DFT results

| Formula | Space group | Theory | Remark | Energy relative to the I-42m order [meV/atom] |
|---|---|---|---|---|
| In4AsSb3 | Pc | HSE06 | doubtful: it includes the strain energy of another functional's geometry | 2.365 |
| Mg2AgAlS4 | Ama2 | HSE06 | - | 38.87 |
| Ag3AlS4 | Amm2 | HSE06 | doubtful: it includes the strain energy of another functional's geometry | 7.832 |
| Cd4AsSe2I | Ama2 | B1WC | doubtful: it includes the strain energy of another functional's geometry | 7.548 |
| Na2InGaTe4 | Amm2 | SG4 | - | 6.084 |
| AgHg2InSe4 | C2 | GAM | - | 3.239 |